the gas-phase dissociative ionization e⁻ + CH4 → CH3⁺ + H + 2 e⁻ by B2GP-PLYP-D3(BJ)//ωB97X-D3(BJ) (remark: this method's mean absolute error is over its lab check's limit) → thermochemical threshold energy at 0 K 14.14 eV
gas-phase dissociative electron attachment e⁻ + Te(OEt)2 → Te(OEt) + OEt⁻ by CCSD(T)//ωB97X-D3(BJ) (remark: not checked against measurements) → thermochemical threshold energy at 0 K 0.82 eV
gas-phase ion-pair formation e⁻ + SiH3Et → SiH2Et⁺ + H⁻ + e⁻ by B2GP-PLYP-D3(BJ)//ωB97X-D3(BJ) (remark: not checked against measurements) → thermochemical threshold energy at 0 K 10.40 eV
the gas-phase ion-pair formation e⁻ + SiH2(nPr) → SiH2⁻ + nPr⁺ (rearranged) + e⁻ by B2GP-PLYP-D3(BJ)//ωB97X-D3(BJ) (remark: not checked against measurements) → thermochemical threshold energy at 0 K 8.80 eV
GaF3⁺ + CO + 2e⁻ channel in electron ionization of gas-phase GaF3(CO) by CCSD(T)//ωB97X-D3(BJ) (remark: not checked against measurements) → thermochemical threshold energy at 0 K 14.69 eV
the gas-phase dissociative electron attachment e⁻ + ZrF4(OMe2) → ZrF3(OMe2)⁻ + F by ωB97M-V//ωB97X-D3(BJ) (remark: not checked against measurements) → thermochemical threshold energy at 0 K 6.32 eV
electron-induced loss of a singly charged fluorine cation from gas-phase ZrHF2 leaving neutral ZrHF and 2 free electrons by B2GP-PLYP-D3(BJ)//ωB97X-D3(BJ) (remark: not checked against measurements) → thermochemical threshold energy at 0 K 24.34 eV
gas-phase DEA reaction SiF2ClBr + e⁻ → SiF2Cl⁻ + Br by CCSD(T)//ωB97X-D3(BJ) (remark: not checked against measurements) → thermochemical threshold energy at 0 K 1.52 eV
gas-phase DEA channel BCl2(OH) + e⁻ → BCl2 + OH⁻ by CCSD(T)//ωB97X-D3(BJ) (remark: not checked against measurements) → thermochemical threshold energy at 0 K 4.52 eV
gas-phase dissociative electron attachment e⁻ + HfEtCl2 → HfCl2 + C2H5⁻ by PBE0-D3(BJ)//ωB97X-D3(BJ) (remark: not checked against measurements) → thermochemical threshold energy at 0 K 3.33 eV
gas-phase ion-pair dissociation e⁻ + LuOCl → LuCl⁺ + O⁻ + e⁻ by PBE0-D3(BJ)//ωB97X-D3(BJ) (remark: not checked against measurements) → thermochemical threshold energy at 0 K 11.14 eV
gas-phase ion-pair dissociation e⁻ + RhH(PF3)2 → Rh(PF3)2⁺ + H⁻ + e⁻ by PBE0-D3(BJ)//ωB97X-D3(BJ) (remark: not checked against measurements) → thermochemical threshold energy at 0 K 9.61 eV
electron-induced loss of a singly charged iodine cation from gas-phase MgI(NH2) leaving neutral Mg(NH2) and 2 free electrons by B2GP-PLYP-D3(BJ)//ωB97X-D3(BJ) (remark: not checked against measurements) → thermochemical threshold energy at 0 K 13.76 eV
gas-phase dissociative electron attachment e⁻ + BMeF2 → BF2 + CH3⁻ by B2GP-PLYP-D3(BJ)//ωB97X-D3(BJ) (remark: not checked against measurements) → thermochemical threshold energy at 0 K 4.64 eV
the gas-phase dissociative electron attachment e⁻ + SiF2(NH3) → SiF2⁻ + NH3 by B2GP-PLYP-D3(BJ)//ωB97X-D3(BJ) (remark: not checked against measurements) → thermochemical threshold energy at 0 K 0.37 eV
the gas-phase ion-pair formation e⁻ + PH(NMe2) → P(NMe2)⁺ + H⁻ + e⁻ by CCSD(T)//ωB97X-D3(BJ) (remark: not checked against measurements) → thermochemical threshold energy at 0 K 9.23 eV
gas-phase dissociative ionization e⁻ + AlH2(SMe) → AlH2 + SMe⁺ + 2 e⁻ by r²SCAN-D4//ωB97X-D3(BJ) (remark: not checked against measurements) → thermochemical threshold energy at 0 K 12.81 eV
gas-phase DEA reaction HCHO + e⁻ → HCO⁻ + H by r²SCAN-D4//ωB97X-D3(BJ) (remark: not checked against measurements) → thermochemical threshold energy at 0 K 3.34 eV
electron-attachment-induced cleavage of vapor-phase WFCl3 into neutral WFCl2 and the atomic chlorine anion by r²SCAN-D4//ωB97X-D3(BJ) (remark: not checked against measurements) → thermochemical threshold energy at 0 K 0.39 eV
gas-phase dissociative electron attachment e⁻ + InMe2(OAc) → InMe(OAc) + CH3⁻ by ωB97M-V//ωB97X-D3(BJ) (remark: not checked against measurements) → thermochemical threshold energy at 0 K 2.76 eV
Re⁺ production in the gas phase through e⁻ + ReO → Re⁺ + O + 2e⁻ by B2GP-PLYP-D3(BJ)//ωB97X-D3(BJ) (remark: not checked against measurements; a ground state's spin is unsure; lacks the spin-orbit correction) → thermochemical threshold energy at 0 K 12.89 eV
the gas-phase dissociative electron attachment e⁻ + Cu(acac)(OH2) → Cu(OH2) + acac⁻, acac: acetylacetonato by B2GP-PLYP-D3(BJ)//ωB97X-D3(BJ) (remark: not checked against measurements) → thermochemical threshold energy at 0 K 1.24 eV
the gas-phase dissociative electron attachment e⁻ + VOCl → VO⁻ + Cl by B2GP-PLYP-D3(BJ)//ωB97X-D3(BJ) (remark: not checked against measurements; spin-contaminated) → thermochemical threshold energy at 0 K 3.47 eV
DEA reaction of an isolated S(OH) molecule yielding S⁻ and neutral OH by ωB97M-V//ωB97X-D3(BJ) (remark: not checked against measurements) → thermochemical threshold energy at 0 K 1.25 eV
Fe⁺ production in the gas phase through e⁻ + FeI → Fe⁺ + I + 2e⁻ by r²SCAN-D4//ωB97X-D3(BJ) (remark: not checked against measurements; includes a large, rough spin-orbit shift; a ground state's spin is unsure) → thermochemical threshold energy at 0 K 10.32 eV
gas-phase dissociative electron attachment e⁻ + BMe2(NMe2) → BMe2⁻ + NMe2 by r²SCAN-D4//ωB97X-D3(BJ) (remark: not checked against measurements) → thermochemical threshold energy at 0 K 5.03 eV
ionizing electron–GaCl3(CO) collision producing GaCl3 + CO⁺ + 2e in the gas phase by ωB97M-V//ωB97X-D3(BJ) (remark: not checked against measurements) → thermochemical threshold energy at 0 K 14.50 eV
the gas-phase dissociative ionization e⁻ + Ga(CH2tBu)Cl2 → GaCl2 + CH2tBu⁺ (rearranged) + 2 e⁻ by PBE0-D3(BJ)//ωB97X-D3(BJ) (remark: not checked against measurements) → thermochemical threshold energy at 0 K 9.46 eV
electron-attachment-induced cleavage of vapor-phase SiH2Br2 into neutral SiHBr2 and the atomic hydrogen anion by CCSD(T)//ωB97X-D3(BJ) (remark: not checked against measurements) → thermochemical threshold energy at 0 K 3.10 eV
gas-phase EI fragmentation P(CF3)3 + e⁻ → [P(CF3)2]⁺ (rearrangement ion) + CF3 + 2e⁻ by B2GP-PLYP-D3(BJ)//ωB97X-D3(BJ) (remark: not checked against measurements) → thermochemical threshold energy at 0 K 11.39 eV
gas-phase DEA reaction SiHFCl2 + e⁻ → SiHFCl⁻ + Cl by PBE0-D3(BJ)//ωB97X-D3(BJ) (remark: not checked against measurements) → thermochemical threshold energy at 0 K 2.81 eV
gas-phase dissociative electron attachment e⁻ + Ta(NtBu)(NMe2) → Ta(NMe2) + NtBu⁻ by ωB97M-V//ωB97X-D3(BJ) (remark: not checked against measurements) → thermochemical threshold energy at 0 K 5.49 eV